LiCa2PaS5 [No. 36] by r2SCAN+rVV10 → Vzz(Li) -0.081 ×10²¹ V/m², EFG asymmetry (Li) 0.71, absolute value of eQV_zz/h at the lithium nucleus 0.078 MHz, max. NQR freq. (Li) 0.042 MHz, Vzz(Pa) 26.5 ×10²¹ V/m², EFG asymmetry (Pa) 0.05
NiPO4 [No. 14] by r2SCAN+U → Vzz(Ni) 2.31 ×10²¹ V/m², EFG asymmetry (Ni) 0.95, absolute value of eQV_zz/h at the nickel nucleus 9.04 MHz, max. NQR freq. (Ni) 5.16 MHz, Vzz(P) -0.73 ×10²¹ V/m², EFG asymmetry (P) 0.78
Ag6Si2O7 [No. 13] by r2SCAN → Vzz(Si) 1.90 ×10²¹ V/m², EFG asymmetry (Si) 0.67
Sc6ZnAl3 [P21/m] by r2SCAN → Vzz(Zn) -1.43 ×10²¹ V/m², EFG asymmetry (Zn) 0.24, absolute value of eQV_zz/h at the zinc nucleus 4.21 MHz, max. NQR freq. (Zn) 1.25 MHz
K2CaMgAs2 [No. 115] by r2SCAN+rVV10 → Vzz(As) -11.8 ×10²¹ V/m², EFG asymmetry (As) 0.65, absolute value of eQV_zz/h at the arsenic nucleus 88.8 MHz, max. NQR freq. (As) 47.5 MHz
LaRhPdSnAs [No. 129] by r2SCAN → Vzz(La) -2.00 ×10²¹ V/m², EFG asymmetry (La) 0.00, absolute value of eQV_zz/h at the lanthanum nucleus 9.97 MHz, max. NQR freq. (La) 2.14 MHz, Vzz(Rh) -3.55 ×10²¹ V/m², EFG asymmetry (Rh) 0.00
Zn2Ni3O8 [No. 12] by r2SCAN+U → Vzz(Zn) -2.99 ×10²¹ V/m², EFG asymmetry (Zn) 0.93, absolute value of eQV_zz/h at the zinc nucleus 8.83 MHz, max. NQR freq. (Zn) 2.36 MHz
C8H7NO3S [No. 11] by r2SCAN+rVV10 → Vzz(N) -9.57 ×10²¹ V/m², EFG asymmetry (N) 0.17, absolute value of eQV_zz/h at the nitrogen nucleus 4.73 MHz, max. NQR freq. (N) 3.75 MHz, Vzz(S) 5.71 ×10²¹ V/m², EFG asymmetry (S) 0.24
Au8InGa2 [No. 12] by r2SCAN → Vzz(In) -9.68 ×10²¹ V/m², EFG asymmetry (In) 0.04, absolute value of eQV_zz/h at the indium nucleus 181 MHz, max. NQR freq. (In) 30.1 MHz, Vzz(Ga) 2.86 ×10²¹ V/m², EFG asymmetry (Ga) 0.98
BaSrTaN3 [No. 15] by r2SCAN → Vzz(Ba) -8.97 ×10²¹ V/m², EFG asymmetry (Ba) 0.39, absolute value of eQV_zz/h at the barium nucleus 51.2 MHz, max. NQR freq. (Ba) 26.2 MHz, Vzz(Sr) 7.49 ×10²¹ V/m², EFG asymmetry (Sr) 0.67
CaAu4ZnAl2 [No. 166] by r2SCAN → Vzz(Ca) 0.27 ×10²¹ V/m², EFG asymmetry (Ca) 0.00, absolute value of eQV_zz/h at the calcium nucleus 0.270 MHz, max. NQR freq. (Ca) 0.058 MHz, Vzz(Zn) 2.24 ×10²¹ V/m², EFG asymmetry (Zn) 0.00
LaScPd2Sn2 [No. 164] by r2SCAN → Vzz(Sn) 11.2 ×10²¹ V/m², EFG asymmetry (Sn) 0.00